Simulation summary

Compound  Space group  Method  Result
Sn₂Zn₂La₃  Immm  r2SCAN meta-GGA  cell volume per atom 29 Å3/atom
Al₅P₃S₃  Pmm2  r2SCAN meta-GGA  single-crystal elastic constant C11 138 GPa; single-crystal elastic constant C12 15.4 GPa; single-crystal elastic constant C13 41.6 GPa; single-crystal elastic constant C22 124 GPa; single-crystal elastic constant C23 38.4 GPa; single-crystal elastic constant C33 88.5 GPa
beta-tricalcium dinitride  -  r2SCAN shifted to the HSE06 gap  calculated absorption edge offset above Eg 0.14 eV; direct absorption onset at α = 10 μm⁻¹ 2.77 eV; optical absorption coefficient for vertical transitions at a wavelength of 589 nm 4.1 per μm; maximum theoretical PV efficiency for a 0.5-micrometer-thick absorber (direct absorption only) 23.4 %
CeHICl  P6₃mc  r2SCAN+rVV10  centre of gravity of the occupied I 5p states with respect to the top of the valence band -2.82 eV; chlorine 3p occupation number per atom 5.3; centre of gravity of the occupied Cl 3p states with respect to the top of the valence band -4.50 eV
C₉H₁₂O₄  P1  r2SCAN+rVV10  energy above the convex hull 186 meV/atom; energy of cohesion 4.73 eV atom⁻¹; ρ 1.46 g/cm³
Pt₃RuLa₂As₄  P4̄m2  r2SCAN meta-GGA  closest Pt–As contact distance 2.50 Å; closest Ru–As contact distance 2.56 Å; closest La–As contact distance 3.32 Å
Ba6PdPt2Ag  R3  r2SCAN meta-GGA  formation energy -0.5 eV atom⁻¹
CaZn₃C₄O₁₂  R32  r2SCAN shifted to the HSE06 gap  static index of refraction (electronic only) 1.71; high-frequency dielectric constant ε∞ 2.94; real refractive index (589 nm) 1.73; Δn (long-wavelength limit) 0.186; birefringence Δn at 589 nm 0.196; Abbe's number 60
Rh₂BaGe₄S₆  Pbca  r2SCAN + SOC  spin-splitting energy ΔE (VB) 0.00 meV; VB spin-splitting coefficient α 0.00 eV Å; conduction-electron spin splitting 0.00 meV; k-linear conduction-band spin-splitting coefficient 0.00 eV Å
Zn₆CuNi₂  P3̄m1  r2SCAN meta-GGA  Re(ε) at 633 nm -2.6; dielectric loss factor ε″ at 633 nm wavelength 8.0
PbLiKCl₄  P2₁/m  r2SCAN+rVV10  average volume of potassium atoms by Bader partitioning 21.6 Å³; average volume of lithium atoms by Bader partitioning 3.3 Å³; average volume of lead atoms by Bader partitioning 23.6 Å³; average volume of chlorine atoms by Bader partitioning 33.2 Å³
Ga₂Rh₂Mg  P4/mbm  r2SCAN meta-GGA  energy width ΔE of the hyperbolic window 0.00 eV; mean imaginary dielectric constant ε₂ due to interband transitions at wavelengths of 800 to 2500 nm 24